DFT results

* Zr-Ru-Al compound Zr5Ru6Al [No. 71]: r2SCAN unscreened plasma energy of free electrons 3.77 eV, least unscreened plasma energy over polarisations 3.51 eV, lowest plasmon 13.37 eV, sunlight absorbed by an opaque piece 47 %, daylight through a 10 nm film 21 %, width of hyperbolic range 0.00 eV
* Ba-In compound Ba8In3 [No. 221]: r2SCAN unscreened plasma energy of free electrons 1.50 eV, lowest plasmon 7.41 eV, plasmonic quality −ε1/ε2 at 633 nm 0.36, sunlight absorbed by an opaque piece 54 %, daylight through a 10 nm film 52 %, mean interband ε2 from 800 to 2500 nm 18
* BaMg2CoH8 (barium magnesium cobalt hydride) [No. 164]: r2SCAN unscreened plasma energy of free electrons 2.73 eV, lowest plasmon 1.65 eV, width of clear window above plasmon 0.00 eV, sunlight absorbed by an opaque piece 67 %, daylight through a 10 nm film 93 %, width of hyperbolic range 0.08 eV
* HfPd5In4 [P4/mmm]: r2SCAN unscreened plasma energy of free electrons 5.30 eV, least unscreened plasma energy over polarisations 3.36 eV, lowest plasmon 11.85 eV, plasmonic quality −ε1/ε2 at 633 nm 0.71, sunlight absorbed by an opaque piece 36 %, daylight through a 10 nm film 41 %
* Nb-V-Fe compound NbV2Fe3 [No. 123]: r2SCAN unscreened plasma energy of free electrons 4.57 eV, least unscreened plasma energy over polarisations 3.27 eV, lowest plasmon 16.71 eV, plasmonic quality −ε1/ε2 at 633 nm 0.04, sunlight absorbed by an opaque piece 39 %, daylight through a 10 nm film 23 %
* Ca6In2ON [Fm-3m]: r2SCAN unscreened plasma energy of free electrons 3.97 eV, lowest plasmon 8.20 eV, sunlight absorbed by an opaque piece 60 %, daylight through a 10 nm film 63 %, mean interband ε2 from 800 to 2500 nm 1.9
* Mg-Ag-Au compound Mg8AgAu2 [No. 71]: r2SCAN unscreened plasma energy of free electrons 6.05 eV, least unscreened plasma energy over polarisations 5.59 eV, lowest plasmon 10.46 eV, plasmonic quality −ε1/ε2 at 633 nm 0.48, sunlight absorbed by an opaque piece 24 %, daylight through a 10 nm film 19 %
* Sc-Mg-Ga compound Sc2MgGa2 [No. 127]: r2SCAN unscreened plasma energy of free electrons 3.49 eV, least unscreened plasma energy over polarisations 3.06 eV, lowest plasmon 13.91 eV, plasmonic quality −ε1/ε2 at 633 nm 0.33, sunlight absorbed by an opaque piece 42 %, daylight through a 10 nm film 34 %
* NaPdH2 (sodium palladium hydride) [No. 123]: r2SCAN unscreened plasma energy of free electrons 5.91 eV, least unscreened plasma energy over polarisations 3.76 eV, lowest plasmon 5.12 eV, interband onset 1.42 eV, plasmonic quality −ε1/ε2 at 633 nm 0.27, sunlight absorbed by an opaque piece 37 %
* La-Pd-Zn compound La6Pd13Zn4 [No. 229]: r2SCAN unscreened plasma energy of free electrons 2.58 eV, lowest plasmon 10.96 eV, plasmonic quality −ε1/ε2 at 633 nm 0.11, sunlight absorbed by an opaque piece 45 %, daylight through a 10 nm film 31 %, mean interband ε2 from 800 to 2500 nm 38
* Ba2Sr3InGa5 [P-6m2]: r2SCAN unscreened plasma energy of free electrons 2.38 eV, lowest plasmon 10.59 eV, sunlight absorbed by an opaque piece 45 %, daylight through a 10 nm film 29 %, width of hyperbolic range 0.00 eV, mean interband ε2 from 800 to 2500 nm 32
* Mo3PdPtN (molybdenum palladium platinum nitride) [No. 198]: r2SCAN unscreened plasma energy of free electrons 1.36 eV, lowest plasmon 20.38 eV, sunlight absorbed by an opaque piece 34 %, daylight through a 10 nm film 10 %, mean interband ε2 from 800 to 2500 nm 69